formula & system & method & remark & result \\
\hline
homogeneous gas reaction in which TiHBr3 and BH3 swap ligands to yield TiH2Br2 and BH2Br & - & PBE0-D3(BJ)//ωB97X-D3(BJ) & not checked against measurements & enthalpy of reaction at 298 K 107.8 kJ mol⁻¹ \\
the gas-phase protolysis Ga(CH3)2I + HI → Ga(CH3)I2 + CH4 & - & PBE0-D3(BJ)//ωB97X-D3(BJ) & - & enthalpy of reaction at 298 K -139.0 kJ mol⁻¹ \\
gas-phase abstraction Ti(N(CH3)2)2Cl2 + H → Ti(CH3NCH2)(N(CH3)2)Cl2 + H2 & - & r2SCAN-D4//ωB97X-D3(BJ) & the same calculation in ωB97M-V missed its lab check on transition metals' reaction enthalpies & enthalpy of reaction at 298 K -75.6 kJ mol⁻¹ \\
homogeneous gas reaction in which GeCl4 and In(CH3)3 swap ligands to yield GeCl3CH3 and In(CH3)2Cl & - & PW6B95-D3(BJ)//ωB97X-D3(BJ) & not checked against measurements & enthalpy of reaction at 298 K -114.3 kJ mol⁻¹ \\
the gas-phase ligand exchange SiH2I2 + BBr3 → SiHBrI2 + BHBr2 & - & ωB97M-V//ωB97X-D3(BJ) & not checked against measurements & enthalpy of reaction at 298 K -22.4 kJ mol⁻¹; reaction Gibbs free energy (T = 100 °C, p = 1 bar) -27.1 kJ mol⁻¹; reaction Gibbs free energy (T = 200 °C, p = 1 bar) -28.0 kJ mol⁻¹; reaction Gibbs free energy (T = 300 °C, p = 1 bar) -28.9 kJ mol⁻¹; reaction Gibbs free energy (T = 400 °C, p = 1 bar) -29.7 kJ mol⁻¹ \\
gas-phase ligand exchange CrO2Cl2 + Al(N(CH3)2)3 → CrO2(N(CH3)2)Cl + Al(N(CH3)2)2Cl & - & PW6B95-D3(BJ)//ωB97X-D3(BJ) & not checked against measurements & enthalpy of reaction at 298 K -107.2 kJ mol⁻¹ \\
homogeneous gas reaction in which MoH(O)2Br and AlH3 swap ligands to yield MoH2(O)2 and AlH2Br & - & CCSD(T)//ωB97X-D3(BJ) & not checked against measurements & enthalpy of reaction at 298 K -2.3 kJ mol⁻¹ \\
the gas-phase ligand exchange BBr3 + Al(CH3)2Cl → BBr2Cl + Al(CH3)2Br & - & PW6B95-D3(BJ)//ωB97X-D3(BJ) & not checked against measurements & enthalpy of reaction at 298 K -10.1 kJ mol⁻¹ \\
protonolysis reaction MoClF5(g) + HCl(g) → MoCl2F4(g) + HF(g) & - & PW6B95-D3(BJ)//ωB97X-D3(BJ) & the same calculation in ωB97M-V missed its lab check on transition metals' reaction enthalpies & enthalpy of reaction at 298 K 21.8 kJ mol⁻¹ \\
protonolysis reaction SiHCl2N(CH3)2(g) + HCl(g) → SiCl3N(CH3)2(g) + H2(g) & - & ωB97M-V//ωB97X-D3(BJ) & - & enthalpy of reaction at 298 K -81.9 kJ mol⁻¹; reaction Gibbs free energy (T = 100 °C, p = 1 bar) -70.2 kJ mol⁻¹; reaction Gibbs free energy (T = 200 °C, p = 1 bar) -67.4 kJ mol⁻¹; reaction Gibbs free energy (T = 300 °C, p = 1 bar) -64.8 kJ mol⁻¹; reaction Gibbs free energy (T = 400 °C, p = 1 bar) -62.4 kJ mol⁻¹ \\
gas-phase protolysis Rh(acac)(cod) + (CH3)2NNH2 → Rh(CH3N(CH3)NH)(cod) + Hacac & Hacac: acetylacetone (enol), acac: acetylacetonate, cod: 1,5-cyclooctadiene & ωB97M-V//ωB97X-D3(BJ) & this method missed its lab check on transition metals' reaction enthalpies & enthalpy of reaction at 298 K 98.1 kJ mol⁻¹; reaction Gibbs free energy (T = 100 °C, p = 1 bar) 93.6 kJ mol⁻¹; reaction Gibbs free energy (T = 200 °C, p = 1 bar) 92.3 kJ mol⁻¹; reaction Gibbs free energy (T = 300 °C, p = 1 bar) 91.1 kJ mol⁻¹; reaction Gibbs free energy (T = 400 °C, p = 1 bar) 89.8 kJ mol⁻¹ \\
homogeneous gas reaction in which TiH3I and SiH4 swap ligands to yield TiH4 and SiH3I & - & r2SCAN-D4//ωB97X-D3(BJ) & not checked against measurements & enthalpy of reaction at 298 K 131.3 kJ mol⁻¹ \\
protonolysis reaction MoOCl2F2(g) + HF(g) → MoOClF3(g) + HCl(g) & - & PW6B95-D3(BJ)//ωB97X-D3(BJ) & the same calculation in ωB97M-V missed its lab check on transition metals' reaction enthalpies & enthalpy of reaction at 298 K -12.0 kJ mol⁻¹ \\
protonolysis reaction RuF5(g) + H2O2(g) → Ru(OOH)F4(g) + HF(g) & - & PBE0-D3(BJ)//ωB97X-D3(BJ) & the same calculation in ωB97M-V missed its lab check on transition metals' reaction enthalpies & enthalpy of reaction at 298 K -65.6 kJ mol⁻¹ \\
the gas-phase ligand exchange Al(N(CH3)2)3 + Si2H6 → AlH(N(CH3)2)2 + CH3N(CH3)SiH2SiH3 & - & PBE0-D3(BJ)//ωB97X-D3(BJ) & not checked against measurements & enthalpy of reaction at 298 K 34.3 kJ mol⁻¹ \\
gas-phase protolysis MoHCp(CO)3 + N2H4 → Mo(NH2NH)Cp(CO)3 + H2 & - & ωB97M-V//ωB97X-D3(BJ) & this method missed its lab check on transition metals' reaction enthalpies & enthalpy of reaction at 298 K 79.2 kJ mol⁻¹; reaction Gibbs free energy (T = 100 °C, p = 1 bar) 96.3 kJ mol⁻¹; reaction Gibbs free energy (T = 200 °C, p = 1 bar) 100.5 kJ mol⁻¹; reaction Gibbs free energy (T = 300 °C, p = 1 bar) 104.3 kJ mol⁻¹; reaction Gibbs free energy (T = 400 °C, p = 1 bar) 107.9 kJ mol⁻¹ \\
gas-phase silyl group transfer between SiH2I2 and SiH2Cl2 producing SiHCl2SiHI2 and H2 & - & ωB97M-V//ωB97X-D3(BJ) & not checked against measurements & enthalpy of reaction at 298 K 11.0 kJ mol⁻¹; reaction Gibbs free energy (T = 100 °C, p = 1 bar) 27.5 kJ mol⁻¹; reaction Gibbs free energy (T = 200 °C, p = 1 bar) 32.5 kJ mol⁻¹; reaction Gibbs free energy (T = 300 °C, p = 1 bar) 37.4 kJ mol⁻¹; reaction Gibbs free energy (T = 400 °C, p = 1 bar) 42.1 kJ mol⁻¹ \\
protonolysis reaction Ti(NH2)3Cl(g) + NH3(g) → Ti(NH2)4(g) + HCl(g) & - & PBE0-D3(BJ)//ωB97X-D3(BJ) & the same calculation in ωB97M-V missed its lab check on transition metals' reaction enthalpies & enthalpy of reaction at 298 K 104.3 kJ mol⁻¹ \\
reaction Zr(N(CH3)2)4(g) + Si2H6(g) → Zr(N(CH3)2)3(SiH3)(g) + SiH3N(CH3)2(g) & - & r2SCAN-D4//ωB97X-D3(BJ) & not checked against measurements & enthalpy of reaction at 298 K 35.6 kJ mol⁻¹ \\
protonolysis reaction SnCl4(g) + CH3CH2OH(g) → Sn(CH3CH2O)Cl3(g) + HCl(g) & - & ωB97M-V//ωB97X-D3(BJ) & - & enthalpy of reaction at 298 K 46.3 kJ mol⁻¹; reaction Gibbs free energy (T = 100 °C, p = 1 bar) 49.0 kJ mol⁻¹; reaction Gibbs free energy (T = 200 °C, p = 1 bar) 50.3 kJ mol⁻¹; reaction Gibbs free energy (T = 300 °C, p = 1 bar) 51.5 kJ mol⁻¹; reaction Gibbs free energy (T = 400 °C, p = 1 bar) 52.7 kJ mol⁻¹ \\
protonolysis reaction RuF5(g) + CH3OH(g) → Ru(CH3O)F4(g) + HF(g) & - & CCSD(T)//ωB97X-D3(BJ) & the same calculation in ωB97M-V missed its lab check on transition metals' reaction enthalpies & enthalpy of reaction at 298 K -86.7 kJ mol⁻¹ \\